{"formula": "hydroxylated monoclinic HfO₂(1̄11) with terminal and bridging OH densities of 2.3 and 2.3 nm⁻² respectively", "case": "those unreacted O-H bonds that were held in place (3 per cell) around the step O-H* + MoO2Cl2 → O-MoO2Cl* + HCl, cell area 1.3 nm²", "xc": "finite-field PBEsol", "remark": "not checked against measurements; the product may have lower forms; each bond is taken as a local mode", "combined infrared band strength of their stretches following the step, for polarisation normal to the surface [km/mol]": 48}